Calculated properties

[one-shot HSE06 on r2SCAN+rVV10 orbitals and geometries] free-standing ZrO2 slab (parent phase: polar orthorhombic Pca21, orientation: (001), cation layers: 3), polar c axis, F⁻ adsorption on the positive face and F-for-O substitution on the negative face, 1 of each per 27 Å² surface cell (remark: not checked against measurements): specific surface energy (mean of both faces, relative to the crystal and free HF and H2O at 0 K) = 0.9 J m-2, E_form referenced to monoclinic P21/c bulk and free molecular HF and H2O at 0 K = 580.4 meV per cation, energy of the uncleaved crystal above the bulk monoclinic phase (space group P21/c) = 62.4 meV per cation
[LDA on r2SCAN+rVV10 geometries] isolated slab with 8 metal-atom layers built from bulk P21/c HfO2 in the (-111) orientation, exchange of one O for 2 F on both faces, 4 per face per 44 Å² cell (remark: not checked against measurements): specific surface energy (mean of both faces, relative to the crystal and free HF and H2O at 0 K) = -1.1 J m-2, E_form referenced to monoclinic P21/c bulk and free molecular HF and H2O at 0 K = -190.2 meV per cation, E_sub per substitution of 2 F for one O on the pristine slab, using HF and producing H2O (negative when energetically favoured) = -1.708 eV, absolute value of the vacuum-level discontinuity across the film = 0.00 eV
[HSE06 on r2SCAN+rVV10 geometries] isolated slab with 4 metal-atom layers built from bulk P21/c Hf0.5Zr0.5O2 in the (001) orientation, Hf and Zr on alternating planes, each surface covered with 2 H2O per 27 Å² cell (remark: the same calculation in r2SCAN+rVV10 missed its lab check): specific surface energy (mean of both faces, relative to the crystal and free H2O at 0 K) = 0.0 J m-2, E_ads per H2O on the clean slab (negative if exothermic) = -1.238 eV